Calculations on the neutral V_H defect in cubic NaMgIrH6 in F-43m, #216 (36-atom host supercell) with DD-r²SCANH (remark: doubtful) yield a calculated widest gap near the Fermi level of 2.034 eV.
Calculations on monoclinic TaW3S4Se4 in Cm, #8 with HSE06+D3(BJ) yield an energy of formation of -0.89 eV/atom.